Calculated properties

[HSE06] SrCu7O12 in Im-3, Fe substituting for Cu (4-fold site), 1 in 14 (remark: doubtful: it includes the strain energy of another functional's geometry): substitution energy = -6.34 eV
[SCAN] InAlPSb in Cc, (010) surface, 17.0 Å film: electron affinity = 3.99 eV
[PBEsol] BaPdAgZn, (11-20)-oriented film, about 9 Å thick, with Cu for the outermost Ag: computed band gap = 0.00 eV
[HSE06] SrZn2P2 in P-3m1, (11-20) slab, 6.1 Å film: electron affinity = 2.76 eV